Calculated properties

| crystal | space group | system | functional | remark | result |
|---|---|---|---|---|---|
| reaction CuI* → Cu* + I* on Al/Cu-terminated η2-CuAl(001) (axes b < c < a) | - | - | r2SCAN+rVV10//rev-vdW-DF2 | the same calculation in rev-vdW-DF2 missed its lab check; the saddle has no imaginary mode on a rigid slab | Ea from the adsorbed reactant 0.61 eV; transition-state level on the energy profile, with the gas-phase reactant as zero -3.03 eV |
| reaction Co(CH2CHCH2)(CO)3(g) + 3/2 HCHO(g) → Co(s) + 3/2 C2H2(g) + 9/2 CO(g) + 5/2 H2(g) | - | - | rev-vdW-DF2 | this method missed its lab check, putting depositions too far uphill | ΔE_rxn (electronic) 6.58 eV; ΔrG at 200 °C, pi = 1 bar for every gas 1.89 eV; ΔrG at 300 °C, pi = 1 bar for every gas 1.06 eV; ΔrG at 400 °C, pi = 1 bar for every gas 0.24 eV |
| N2O(ads) → NO(ads) + N(ads) on Ir(111) at a PF3 precoverage of 2.9 nm⁻² | - | 1.03 nm² cell | optB88-vdW//rev-vdW-DF2 | not checked against measurements | surface reaction energy ΔE, each adsorbate in its own cell -1.08 eV |
| Ge(111), with one F on each top Ge atom | - | etch step Cl2(g) → Cl (on a further Ge) + Cl (on a further Ge), with the surface's Ge-Ge and Ge-Ge parted, and Ge-F formed (the first reaction of Cl2 near the Ge-Ge back bond of (*Ge)GeF3; once the site has reacted with 2 F2), 1.25 nm² cell | rev-vdW-DF2//r2SCAN+rVV10 | not checked against measurements; an adsorbed atom starts beneath the surface | adsorption energy E_ads prior to reaction, with negative values for exothermic adsorption -0.18 eV |
| amorphous indium gallium oxide with an atomic In:Ga ratio of 1:2 | - | O atom (bonded to 1 In and 2 Ga; 2.74 Å from the defect) at interstitial H (charge -1; as H on metal; nearest metals Ga at 1.7 Å, In at 1.9 Å, In at 2.4 Å, Ga at 2.9 Å and Ga at 3.4 Å) | DFT (r2SCAN) | not checked against measurements; a learned potential made the glass; usually not the lowest form at this charge; without the cell's charged background, about 0.2 eV higher per unit of positive charge; with the core hole its sign may differ | O 1s binding energy shift without final-state effects, relative to the O average in the defect-free film 0.48 eV; initial-state oxygen 1s core-electron binding energy minus that of the same atom without the defect -0.05 eV |
| amorphous In-Zn oxide (In:Zn = 1:1) | - | In atom (bonded to 5 O; 3.02 Å from the defect) at interstitial H (charge +1; as a hydroxyl; nearest metals Zn at 2.5 Å, Zn at 2.5 Å, In at 2.7 Å, In at 3.0 Å and In at 3.0 Å) | HSE06 on r2SCAN geometries | such values missed their lab check, which had only other elements; a learned potential made the glass | ¹¹⁵In C_Q 160 MHz |
| wurtzite AlN | - | C(N)-Mg(Al) pair, charge -1, spin 1/2, about C3v symmetry, nucleus: Al with 4 N at 1.86 to 1.91 Å, 4.92 Å from the atom with the most spin, mean of 3 alike | DD-PBE0 on HSE06 geometries | - | ²⁷Al CQ -1.97 MHz; N↑ − N↓ in the atom's Voronoi cell 0.002 electrons |
| gas-phase dissociative electron attachment e⁻ + PMe2Ph → PMe2⁻ + Ph | - | - | CCSD(T)//ωB97X-D3(BJ) | not checked against measurements | thermochemical threshold at 0 K 2.99 eV |
| bare (0001) β-Si3N4 | - | surface Si atom (bonded to 3 N, and to I of the adsorbate; 0.2 Å below the adsorbate-free surface's top heavy atom) beside reacted SiH2I2 (split into H2ISi (on N and Si) and I (on Si)), coverage 0.67 per nm² | r2SCAN+rVV10 | the surface is metastable, as it has a lower form; other products may be lower | smallest bond length d(Si–N) 1.73 Å; max. Si-N bond distance 1.78 Å; Si–I bond length to the adsorbate 2.44 Å |
| ordered Sc0.125Al0.875N | Cm | Ag(Al) defect, an ordered alloy, on the 2a site with 4 N neighbours at a mean 1.91 Å | DD-RSH-CAM | less sure for a partly filled d or f shell | transition level ε(1+/0) measured from the VBM 1.39 eV; transition level ε(1+/0) measured down from the CBM 4.61 eV; transition level ε(0/1-) measured from the VBM 2.02 eV; transition level ε(0/1-) measured down from the CBM 3.98 eV; transition level ε(1-/2-) measured from the VBM 2.70 eV; transition level ε(1-/2-) measured down from the CBM 3.31 eV |
| perovskite SrTiO3 with 6 Ba for Sr and 6 Hf for Ti in 8 formula units | - | one quasi-random cell, stress-free, space group Cm, pseudocubic axes a ≤ b ≤ c, single domain at 0 K and fixed strain | DFT (LDA) | not checked against measurements; the cell is polar, so this may be a frozen ferroelectric's response; omits the quantum motion that keeps real SrTiO3 non-polar | effective k value along b over ±1 MV/cm 55.9; polarisation response to a 1 MV/cm field along b, in the less polarisable sense 4.66 μC cm⁻²; stored energy density at 1 MV/cm along the b axis for the stiffer field polarity 2.28 J/cm³; induced polarisation along the b axis at 1 MV/cm (softer polarity) 5.05 μC cm⁻²; b-axis energy storage density (ESD) at 1 MV/cm in the softer sense 2.54 J/cm³ |
| substrate-free HfO2 film 3 cation layers thick, cut parallel to the (210) plane of the antipolar Pbca crystal | - | indexed on a 10.0 × 5.2 × 5.0 Å cell, bare | r2SCAN+rVV10 | not checked against measurements; it may have no barrier to the lower form; only metastable | surface stress component perpendicular to the 5.04 Å axis (positive in tension) 3.14 N/m; absolute shear surface stress along the 5.04 Å lattice vector 0.07 N/m |
| Si(110) surface with all other surface sites capped by H | - | reaction SiH3CH3(g) → SiH2CH3* + H* (dissociative adsorption) at two top atoms that face each other across a trough (bare Si and bare Si), 1.25 nm² cell | transition-state theory on r2SCAN+rVV10 | this method missed its lab check on barriers | decadic logarithm of the rate per available site in 1/s, from the gas phase over the barrier, at 1 Torr and 400 °C 2.7; decadic logarithm of the rate per available site in 1/s, from the gas phase over the barrier, at 1 Torr and 600 °C 2.5; decadic logarithm of the rate per available site in 1/s, from the gas phase over the barrier, at 1 Torr and 800 °C 2.4; decadic logarithm of the rate per available site in 1/s, from the gas phase over the barrier, at 1 Torr and 1000 °C 2.4 |
| amorphous indium gallium zinc oxide with an atomic ratio of In:Ga:Zn = 10:1:1 | - | O atom (neighbours In at 2.13 Å (which has 5 O), In at 2.20 Å (4 O), In at 2.23 Å (6 O), In at 2.36 Å (6 O); 3.44 Å from the defect) at an O vacancy holding one H (charge 0; as H on metal; the missing O was bonded to 4 In; nearest metals In at 1.9 Å, In at 2.0 Å, In at 2.5 Å, In at 2.9 Å and In at 4.1 Å) | LAK on r2SCAN geometries | not checked against measurements; a learned potential made the glass; it may ionize in a larger cell; this form is never the stable one in HSE06 | one-third of the trace of the ¹⁷O hyperfine tensor -54.3 MHz; smallest-magnitude principal value of the ¹⁷O hyperfine tensor -45.9 MHz; oxygen-17 principal hyperfine parameter A of intermediate magnitude -46.1 MHz; largest-magnitude principal component of the oxygen-17 hyperfine interaction -70.9 MHz |
| amorphous indium zinc oxide with an atomic In:Zn ratio of 1:5 | - | In atom (bonded to 5 O; 3.57 Å from the defect) at an O vacancy (charge +2; the missing O was bonded to 1 In and 3 Zn; nearest metals Zn at 2.0 Å, Zn at 2.2 Å, Zn at 2.5 Å, In at 2.6 Å and In at 3.3 Å) | LAK on r2SCAN geometries | such values missed their lab check, which had only other elements; a learned potential made the glass | ¹¹⁵In C_Q -224 MHz |
| Al2MgO4 spinel | - | Ca(Al) defect | DD-RSH-CAM | a lower state may be missing; this method missed its lab check on levels | 0–0 transition energy for electron capture starting from charge state 0 6.87 eV; relaxation energy for electron capture in charge state 0 1.56 eV; average vibrational quantum for electron capture by a centre of charge 0 73 meV; lower limit on the Huang–Rhys factor for electron capture by a center of charge 0 21.5; classical barrier for electron capture by multiphonon emission at a center of charge 0 4.52 eV; photoluminescence peak energy for radiative recombination of a conduction-band electron with the defect in charge state 0 5.31 eV |
| gaseous PtCp2⁺ | - | cation of: bis(cyclopentadienyl)platinum | ωB97M-V//ωB97X-D3(BJ) | - | ground state multiplicity M 2 |
| SiH2(NEt2)2 adsorbed on bare Cu2O(111) | - | coverage 0.81 per nm², intact | r2SCAN+rVV10 | at best metastable, as a reacted form is lower in r2SCAN+rVV10 | E_def,surf 1.05 eV; adsorbate deformation energy 2.15 eV; interaction term of the adsorption energy, with adsorbate and surface in their deformed geometries -5.10 eV; nonlocal dispersion component of E_ads -0.86 eV |
| single-silanol-terminated (101) surface of α-cristobalite SiO2 with a hydroxyl density of 4.9 nm⁻² | - | etch step (*NH)2(*O)SiF + HF(g) + NH3(g) → (*NH)2SiF2 + *OH + NH3(g) (HF breaking the Si-O back bond, with NH3 as the proton's relay; NH in place of two of the site's O neighbours), 1.63 nm² cell | HSE06-D3(BJ)//r2SCAN+rVV10 | r2SCAN+rVV10 missed its lab check on barriers; a higher saddle may lie on the way; the products lie above the transition state; the saddle covers only a later part of the step | transition state energy ETS referenced to the free reactants -0.31 eV |
| gas-phase ion-pair formation e⁻ + Sc(allyl)3 → Sc(allyl)2⁺ + allyl⁻ + e⁻ | - | - | ωB97M-V//ωB97X-D3(BJ) | not checked against measurements | thermochemical threshold at 0 K 7.75 eV |
| the reaction C2H5* → C2H4* + H* on Si-terminated HfSi(210) (axes b < c < a) | - | - | r2SCAN+rVV10//rev-vdW-DF2 | not checked against measurements | surface reaction energy ΔE, each adsorbate in its own cell 0.21 eV |
| Si substituting for Co at the coincidence interface of Si-terminated CoSi2(111) with Ru(0001) | - | one antisite atom per 0.86 nm², matched at 7:13 surface cells, rotated by 5.2°, Ru strained by 2% and 2% | DFT (r2SCAN) | not checked against measurements; an idealized interface, with no sites tried inside the Ru; the conductor would break within itself first | free-surface segregation energy from a substitutional site in bulk CoSi2 (negative if bound) (antisite atom on the Ru fracture surface) -1.46 eV |
| the gas-phase dissociative ionization e⁻ + Y(OH)(OEt)2 → Y(OH)(OEt) + OEt⁺ (rearranged) + 2 e⁻ | - | - | PBE0-D3(BJ)//ωB97X-D3(BJ) | not checked against measurements | thermochemical threshold at 0 K 10.88 eV |
| theta-Al2O3 | - | V(O)-H(i) pair, charge 0, spin 1/2, on the O site with 3 Al at a mean 1.79 Å, about Cs symmetry, nucleus: Al with 3 O at 1.76 to 1.80 Å and 1 H at 1.93 Å, with the most spin, mean of 2 alike | PBEsol on HSE06 geometries | this charge is never the stable one | ²⁷Al CQ 13.6 MHz; N↑ − N↓ in the atom's Voronoi cell 0.227 electrons |
| amorphous In-Ga oxide (In:Ga = 3:1) | - | O atom (bonded to 3 In and 1 Ga at 1.87 to 2.38 Å), defect-free, quenched sample 8 | HSE06 on r2SCAN geometries | such values missed their lab check; a learned potential made the glass | ¹⁷O NMR quadrupolar coupling parameter C_Q 4.50 MHz |
| baddeleyite (ZrO2) | - | Nb(Zr)-V(O) pair, charge -1, spin 1, on the O site with 4 Zr at a mean 2.21 Å, about C1 symmetry, nucleus: Nb with 6 O at 2.12 to 2.27 Å, part of the defect and with the most spin | PBEsol on HSE06 geometries | transition-metal guests' couplings missed their lab check; much of the isotropic part may be the PAW potential's error; the PAW potential put a test molecule's isotropic part far off; the orbital term is left out, and may be large | isotropic hyperfine parameter a(⁹³Nb) -89.1 MHz |
| ordered Mg0.5Zn0.5Se | P-4m2 | Gd(Mg) defect, an ordered alloy | HSE06 + a hydrogenic model with r2SCAN's band mass | the host's gap may be too narrow; this method missed its lab check; 4f levels left out | transition level ε(1+/0) measured from the VBM 2.90 eV; transition level ε(1+/0) measured down from the CBM 0.04 eV |
| RhSi | Pnma | interstitial C, another low site, C next to 1 Si and 3 Rh, 1.50 Å from the nearest ideal Si site | DFT (r2SCAN) | - | q_Bader(C) -1.12 e; QTAIM atomic basin volume of C 9.6 Å³ |
| amorphous indium gallium zinc oxide with an atomic ratio of In:Ga:Zn = 4:1:1 | - | In atom (bonded to 6 O; 3.02 Å from the defect) at interstitial H (charge +1; as a hydroxyl; nearest metals Ga at 2.6 Å, In at 2.6 Å, In at 2.8 Å, In at 3.0 Å and In at 3.3 Å) | LAK on r2SCAN geometries | such values missed their lab check, which had only other elements; a learned potential made the glass; the structure isn't a minimum in HSE06; includes a lasting rearrangement of the glass | ¹¹⁵In C_Q 158 MHz |
| third transition state (TS3) in the mechanism by which H3PO4 breaks the Si–O bond of Si(OSiH3)2(OCH3)-OSiH3 (a cluster representing SiO2) in water | - | 3 further explicit waters, etchant at 1 mol/L, associative path; at this point: Si-O breaks | ωB97M-V/SMD//B3LYP-D4 | - | Wiberg bond index of the Si–O bond to the leaving group 0.25; IAO net charge q(Si) of the central atom 1.89 e; partial charge on the leaving oxygen from intrinsic atomic orbital analysis -0.85 e |
| W | Im-3m | ordered alloy with P substituting for 1 of 16 W atoms, neutral W15P cell of symmetry Pm-3m, in tension along [100], other stresses relaxed | DFT-PBEsol | not checked against measurements; earlier instabilities weren't tested | ideal tensile strength (first maximum of the true stress) 24.0 GPa; nominal tensile strain at the stress maximum 12.5 %; relative change in theoretical tensile strength σth vs. the pure host -19.4 % |
| EtSH adsorbed on bare tetragonal SrTiO3(001), TiO2-ended | - | coverage 0.83 per nm², intact | r2SCAN+rVV10 | the real surface's reconstruction is left out | E_def,surf 0.11 eV; adsorbate deformation energy 0.04 eV; interaction term of the adsorption energy, with adsorbate and surface in their deformed geometries -1.20 eV; nonlocal dispersion component of E_ads -0.30 eV |